Computed values

Crystal	Space group	System	Functional	Remark	Result	experiment
monoclinic MgZn₄VO₆	C2/m, monoclinic	-	r2SCAN+U	the magnetic order is undecided	net magnetization 0.00 μB per atom	-
InAl2TiO6	R-3	-	r2SCAN+U	-	V/N 11.9 Å³ per atom	-
monoclinic Sc₂Mn₅	C2, monoclinic	-	r2SCAN	-	formation energy per atom -0.09 eV/atom	-
tetragonal Cu₅GaO₄	P4/mmm, tetragonal	-	r2SCAN	-	density 6.79 g/cm3; E_compound − E_competing phases 313 meV atom⁻¹; cohesive energy 3.97 eV/atom; density of states at the Fermi energy 0.31 per eV per atom	-
La3Th3PaO13	R3	-	HSE06	-	theoretical min. direct gap 5.13 eV	-
tetragonal Y₇Mg₂H₁₀	I4/mmm, tetragonal	-	r2SCAN	-	mass loss as H₂ in the first decomposition step 1.48 %	-
Rb6Cu4Pd5S12	C2/m	-	HSE06	-	theoretical E_gap 1.40 eV	-
monoclinic YIn₃O₆	P2₁/c, monoclinic	-	r2SCAN	-	formation energy per atom -2.31 eV/atom	-
YPaOs	Pnma	(101) surface	r2SCAN	-	WF 3.29 eV	-
monoclinic PbYF₇	P2₁, monoclinic	-	r2SCAN	-	formation energy per atom -3.15 eV/atom	-
(001)-oriented orthorhombic Na₄MgWO₆ surface	Fdd2, orthorhombic	-	r2SCAN+rVV10	may be polar	E_surf 1.28 J/m^2	-
monoclinic LiSi₂N₃	Cc, monoclinic	-	HSE06	-	theoretical min. direct gap 4.39 eV	-
orthorhombic Be₁₅SiB₂C₆	Imm2, orthorhombic	-	diffusion Monte Carlo on cohesion (with LDA's fixed nodes, against r2SCAN)	-	DMC correction to the cohesive energy -0.32 eV/atom	-
monoclinic SrAg₂SnO₄	Pc, monoclinic	-	r2SCAN	-	theoretical E_gap 0.00 eV	-
tetragonal zirconium(II) hydride	-	-	r2SCAN	-	formation energy per atom -0.63 eV/atom	formation enthalpy = -40.4 kcal/mol (single crystal, 298.15 K)
tetragonal TaVWCrAgAl	P4mm, tetragonal	-	r2SCAN	-	net magnetization 0.00 μB per atom	-